Simulation summary

| Formula | Space group | Case | Method | Directionally averaged hole effective mass (harmonic mean) [m0] |
|---|---|---|---|---|
| HfGeSi₄N₈ | R3m, no. 160 | biaxial ε∥ = -2%, (101̄0) plane | optB88-vdW | 0.746 |